Calculated properties

With r²SCAN+rVV10, we obtain for P63/mmc Lu(0001) on Ia-3 Dy2O3(110) a shortest nearest-neighbour distance across the interface of 2.07 angstrom and an interface dipole potential step ΔV of 2.38 eV.
With r²SCAN+rVV10, we obtain for P41212 SiO2(100) on P63/mmc Ru(10-11) (remark: an idealized interface; this method failed its lab check) an inverse interfacial capacitance density at fixed ionic positions of -2.1 m²/F and an additional equivalent oxide thickness (EOT) with clamped ions of -0.7 angstrom.